Simulation summary

Task: estimate the r2SCAN+D4 result for a 2D sheet of antimonselite (diantimony triselenide) (1 layer).
Answer: calculated band gap 1.04 eV
In experiments on bulk Sb2Se3 (orthorhombic, Pnma), the band gap is 1.2 eV.

Task: estimate the DFT (r2SCAN) result for CuIn2Sb2 (P21/c).
Answer: a-axis lattice constant 6.761 Å, b lattice parameter 6.338 Å, unit-cell parameter c 6.292 Å, calculated density 7.310 g/cm^3, mean nearest-neighbour (NN) spacing 2.689 Å and cell angle beta (conventional cell) 115.3 deg

Q: What does PBEsol+DMFT give for Hf2MoO6 (C2/m)?
A: The largest long-lived d-shell local moment in the paramagnetic state is 1.774 μ_B and the max. instantaneous d moment is 2.178 μ_B.

Task: estimate the DFT-PBEsol result for the (100) facet of LaScTiIr$_2$ intermetallic (#119) (6.4 Å film).
Answer: surface energy per unit area 1.56 J/m^2

Q: What does DFT-PBEsol give for the point defect $\mathrm{Vac_{F}}$ (q = 0) in barium hexafluoroplumbate(IV) (#166) (24-atom cell)?
A: The total magnetic moment per cell is 1 μ_B and the maximum spin magnetic moment on a single atom is 0.166 μ_B.

Task: estimate the HISS result for the point defect $\mathrm{Cd_{Te}}$ (q = 0) (site 1 of 2) in Cd$_5$S$_3$Te$_2$ (#8) (30-atom cell).
Answer: calculated maximum gap around the Fermi energy 1.173 eV and calculated energy separation between the highest filled and lowest empty states 1.173 eV
Measurements on CdS0.6Te0.4 (alloy) find an optical gap of 1.54 eV (film, direct allowed transition, Tauc plot).

Task: estimate the DFT-PBEsol result for Ag$_2$AlBO$_4$ (#82) (remark: without LO-TO splitting).
Answer: highest Γ-point phonon frequency 893 cm⁻¹

Task: estimate the rVV10 result for hafnium zirconium selenide (Hf$_3$Zr$_2$Se$_{10}$) (#12).
Answer: hole effective mass (harmonic mean over directions) 0.421 mₑ, shear modulus (VRH average) 23.02 GPa, E$_{VRH}$ 56.88 GPa and Poisson's ratio (Hill) 0.235